## Ba2SiTe4 (P21/m)
r²SCAN results
G: 11 GPa
E: 28 GPa

## orthorhombic Ni3O4 (Cmmm)
r2SCAN+U results
G: 89 GPa
E: 226 GPa